Formula	Symmetry	Method	Formation energy [eV per atom]	measured
Co2ZnGa2	C2/m	r²SCAN	-0.1	-
AlFeCs2O4	#216	r²SCAN+U	-2.3	-
β-CdO2H2	-	r²SCAN+D4	-1.2	formation enthalpy -133.26 kcal/mol, or -1.1557 eV/atom (298 K)
HfLu2CaO6	#146	HSE06	-3.5	-